DFT-r2SCAN predicts that CaCuSi [#187] has a size of the Cu NMR quadrupolar coupling C_Q of 30.6 MHz, a maximum copper nuclear quadrupole resonance (NQR) frequency of 15.3 MHz, a principal component of the electric field gradient at the silicon site of 1.63 ×10²¹ V/m² and an asymmetry parameter of the electric field gradient at Si of 0.00.
DFT-HSE06 predicts that BaSe₄Yb₂ [#62] has a calculated direct gap E_g^dir of 1.31 eV.
r2SCAN+rVV10 predicts that Bi₄PdPt₃Sr₂ [#115] has a N(E_F) including spin-orbit coupling of 0.51 per eV per atom.
DFT-r2SCAN gives CuSb₂Ti₈ [#12] a mean atomic volume of 17.2 Å³/atom.
DFT-r2SCAN predicts that GaNb₁₂Sn₃ [#47] has a shortest Nb–Nb distance of 2.51 Å, a nearest-neighbour bond length d(Nb–Ga) of 2.87 Å and a nearest-neighbour bond length d(Nb–Sn) of 2.94 Å.
r2SCAN shifted to the HSE06 gap gives B₂GeMgO₆ [#148] a static refractive index n(0) of 1.74, an electronic part of the relative permittivity (ε_el) of 3.02, a 589 nm refractive index of 1.75, a long-wavelength Δn of 0.082, a birefringence at 589 nm of 0.085 and a V_d of 74.
DFT-r2SCAN gives thallium(I) nitrate-III an O 2p PDOS per atom integrated over occupied states of 4.5 and a VBM-referenced center of mass of the occupied O 2p partial DOS of -3.23 eV.
DFT-r2SCAN gives Mg₄Pt₁₅Sn [#123] a mean Bader basin volume V_Bader of Mg of 4.9 Å³, a mean Bader basin volume V_Bader of Pt of 18.3 Å³ and a mean Bader basin volume V_Bader of Sn of 13.4 Å³.
r2SCAN with spin–orbit coupling predicts that Be₂Br₈Pt [#12] has a r2SCAN E_g w/ SOC of 1.56 eV.
DFT-r2SCAN predicts that Co₂NiSc₃Sn₃ [#189] has a mean atomic volume of 17.5 Å³/atom.
DFT-r2SCAN gives Pt₃RhTa [#15] a Ta 5d PDOS per atom integrated over occupied states of 3.8, a normalized first moment of the occupied Ta 5d projected density of states about E_F of -3.56 eV, a Rh 4d PDOS per atom integrated over occupied states of 8.3, a normalized first moment of the occupied Rh 4d projected density of states about E_F of -2.76 eV, a Pt 5d PDOS per atom integrated over occupied states of 8.9 and a normalized first moment of the occupied Pt 5d projected density of states about E_F of -3.83 eV.
DFT-r2SCAN gives Li13Si4 [Pbam] an optical reflectivity R at 450 nm of 42 %, an optical reflectivity R at 550 nm of 43 %, an optical reflectivity R at 633 nm of 37 % and an optical reflectivity R at 650 nm of 37 %.